Calculated properties

Crystal	Theory	Remark	Result
CdSnP2(110) [I-42d] with a Mg3Sb2(10-11) [P-3m1] overlayer	r²SCAN+rVV10	-	work of separation 0.70 J/m²; shortest distance across 2.45 Å; interface dipole -1.39 eV
LaH2 on β-Ga2O3(100)	r²SCAN	-	interface energy -3.44 J/m²
AlInAs2(100) [P-4m2] [zincblende (110)] with a GaSb(110) [F-43m] overlayer, coincidence cell 3	r²SCAN+rVV10	this method missed its lab check	valence offset (film less substrate) 0.82 eV; conduction offset (film less substrate) -0.02 eV
Fm-3m Ni(110) on R3m GeTe(11-20)	r²SCAN+rVV10	-	shortest distance across 2.24 Å; interface dipole -0.13 eV
Cmcm YGe(001) on P6/mmm SrPd5(10-10)	r²SCAN+rVV10	-	work of separation 3.64 J/m²; shortest distance across 2.36 Å; contact potential -1.96 eV
TiSi2(010) [Cmcm] with a ScPd3(100) [Pm-3m] overlayer	r²SCAN+rVV10	-	work of separation 4.07 J/m²; shortest distance across 2.34 Å; contact potential -0.48 eV
c-BN(110)/TiAl3 interface	r²SCAN	-	interface energy 3.23 J/m²
C2/m MgV2O6(001) on C2/c NdNbO4(110)	r²SCAN+rVV10	-	work of separation 1.26 J/m²; shortest distance across 1.80 Å; interface dipole 1.89 eV
BaMg2Sb2(0001) [P-3m1] covered by Cr2AlC(0001) [P63/mmc]	r²SCAN+rVV10 with HSE06 band edges	this method failed a lab check: a barrier's change between two metals on one substrate	electron barrier 0.15 eV; hole barrier 1.02 eV
amorphous Ga0.9Ta0.1O1.6/ML MoSe2 gate stack	dielectric-dependent PBE0	a learned potential made the glass; this method failed its lab check	calculated insulator gap 4.999 eV
P-6m2 NbN(10-10) on C2/c MgGeO3(110)	r²SCAN+rVV10	-	shortest distance across 2.19 Å; interface dipole 0.40 eV
AgGaTe2(110) [I-42d] with a ZnSnSb2(110) [I-42d] overlayer	r²SCAN+rVV10 with HSE06 band edges	not checked against measurements	valence offset (film less substrate) 0.56 eV; conduction offset (film less substrate) -0.14 eV